Simulation summary

formula	space group	case	measured	method	remark	result
SeO$_{2}$	Fm-3m	-	SeO2 (P42/mbc): formation enthalpy = -0.777 eV/atom (298 K)	PBEsol+D3(BJ)	doubtful: it includes the strain energy of another functional's geometry	heat of formation -0.2 eV atom⁻¹
RbLiPb$_{2}$S$_{3}$	Cm	-	-	hybrid DFT (HSE06)	-	calculated band-gap energy 2.2 eV
In$_{5}$Ga$_{2}$As$_{7}$	R3m	-	-	DFT-PBEsol	-	elastic stiffness c44 25.23 GPa; Poisson's ratio (Hill) 0.290; empirically predicted hardness H$_{V}$ 4.290 GPa; isotropic aggregate V$_{P}$ 4.173 km/s; aggregate shear-wave velocity V$_{S}$ 2.270 km/s; θ$_{D}$ from elastic constants 252.5 K
MgVF$_{6}$	Fm-3m	-	-	DFT (LDA)	-	calculated band-gap energy 0.0 eV
SrV$_{10}$O$_{15}$	Cmce	-	-	DFT (r2SCAN)	-	maximum local spin moment 1.714 Bohr magnetons
SrMnCl₄	P2/m	at the lattice parameters of CaMnCl₄	-	r2SCAN+rVV10	-	net spin moment 0.8 μ_B/atom
SiF$_{4}$	C2/c	(001) biaxial strain, ε = +2%	-	HSE06+D3	-	maximum first-shell bond length around fluorine 1.565 Å; strain along the (001) plane normal -1.355 %
Cs$_{2}$Cu$_{2}$HfTe$_{4}$	C222	-	-	hybrid DFT (HSE06)	-	heat of formation -0.9 eV atom⁻¹
PdIn2	Fm-3m	-	-	DFT-PBEsol	-	elastic stiffness c44 28.84 GPa; Poisson's ratio (Hill) 0.363; isotropic aggregate V$_{P}$ 3.833 km/s; aggregate shear-wave velocity V$_{S}$ 1.776 km/s; θ$_{D}$ from elastic constants 214.5 K
Cu$_{3}$Co$_{4}$Ru	Cm	-	-	hybrid DFT (HSE06)	doubtful: it includes the strain energy of another functional's geometry	heat of formation 0.1 eV atom⁻¹
NpCuSbO	P4/nmm	shear strain of +1.8% between the [110] and [001] directions	-	hybrid DFT (HSE06)	-	net spin moment 0.8 μ_B/atom
Ba$_{3}$MnO$_{4}$	R-3c	-	-	TASK	-	net spin moment 0.6 μ_B/atom
Cd$_{3}$HgZn$_{4}$Te$_{8}$	R3m	-	-	Stillinger-Weber (force field)	without LO-TO splitting	highest phonon wavenumber at q = 0 (without LO–TO splitting) 268 cm-1
CeLaCd$_{3}$Pb$_{3}$	P-4m2	(100) biaxial strain, ε = -1.2%	-	SevenNet-0 (machine-learned potential)	-	strain energy 1.328 meV per atom; mean in-plane stress (negative in compression) -0.640 GPa
Np3Tl	Pm-3m	-	-	DFT (r2SCAN)	-	heat of formation 0.0 eV atom⁻¹
Au5PS4Cl2	Cm	on the lattice of Ag5PS4Cl2	-	hybrid DFT (HSE06)	-	calculated E$_{g}$^dir 2.057 eV
TiAgB	P-3m1	-	-	MACE-MPA-0 (machine-learned potential)	-	elastic stiffness c44 42.33 GPa; Poisson's ratio (Hill) 0.281; isotropic aggregate V$_{P}$ 5.422 km/s; aggregate shear-wave velocity V$_{S}$ 2.993 km/s; θ$_{D}$ from elastic constants 419.8 K
Ni$_{7}$Pt$_{2}$	P-31m	-	-	DFT-PBEsol	-	mean atomic volume 12 A^3/atom
InVO$_{4}$-V	-	(001) biaxial strain, ε = +0.8%	unstrained InVO4 (phase not stated): density = 4.61 g/cm³ (crystalline phase)	DFT (r2SCAN)	-	a-axis length 4.783 Å; unit-cell edge length b 5.681 Å; c-axis length 4.918 Å; calculated density 5.714 g/cm3; mean nearest-neighbour distance 1.841 Å; shortest center-to-vertex distance in the O coordination polyhedron 1.746 Å
RuCo$_{5}$Cu$_{2}$	Immm	shear strain of +1.5% between the [001] and [100] directions	-	PBEsol+DMFT	-	long-time d-shell moment in the paramagnet (maximum over sites) 0.982 Bohr magnetons; largest instantaneous d-shell moment m$_{inst}$ 1.676 Bohr magnetons; quasiparticle mass enhancement factor m*/m$_{b}$ 2.513
Bi2Te3-type In2Te3	R-3m	+0.75% uniaxial strain along [11-20]	unstrained In2Te3 (F-43m): band gap = 1.0 eV (298 K)	HSE06+D3(BJ)	-	calculated band-gap energy 0.0 eV
C$_{2}$N$_{4}$O$_{4}$Te$_{3}$	C2/c	-	-	r2SCAN+D3(BJ)	-	calculated band-gap energy 0.7 eV
Ru$_{2}$CoNiSi$_{4}$	Cmmm	-	-	DFT-PBEsol	without LO-TO splitting	highest phonon wavenumber at q = 0 (without LO–TO splitting) 366 cm-1
TaRuCoNi	Pmmm	-	-	MACE-MPA-0 (machine-learned potential)	-	bulk elastic modulus 247 GPa
V2Ru	P-3m1	-	-	RPA@r2SCAN	doubtful: it includes the strain energy of another functional's geometry	heat of formation -0.2 eV atom⁻¹
CuAlF$_{4}$	P-43m	-	-	DFT-PBEsol	-	electron effective mass 0.52 m0
Ti$_{3}$TaIn$_{2}$C$_{2}$	P3m1	-	-	hybrid DFT (HSE06)	-	frequency of the lowest Γ-point optical mode (negative values denote imaginary frequencies) 67.54 cm-1
SrMgAl$_{3}$	I-4m2	-	-	DFT (r2SCAN)	-	elastic stiffness c33 117.9 GPa; elastic stiffness c44 49.28 GPa; Poisson's ratio (Hill) 0.186; isotropic aggregate V$_{P}$ 6.261 km/s; aggregate shear-wave velocity V$_{S}$ 3.888 km/s; θ$_{D}$ from elastic constants 445.4 K
ordered TiSe$_{0.25}$Te$_{1.75}$	P3m1	-	-	DFT (LDA)	doubtful: it includes the strain energy of another functional's geometry	heat of formation -0.6 eV atom⁻¹
La$_{5}$YAs$_{6}$	C2/m	-	-	DFT (r2SCAN)	-	heat of formation -1.8 eV atom⁻¹
CsRbBr$_{2}$F$_{4}$	R-3m	-	-	DFT (LDA)	doubtful: it relaxed to a cell whose proportions differ from the given one's by over 8%	mean atomic volume 19 A^3/atom
Sc$_{4}$SbTeSeS	P2/m	-	-	PET-OMAD-S (machine-learned potential)	-	heat of formation -1.5 eV atom⁻¹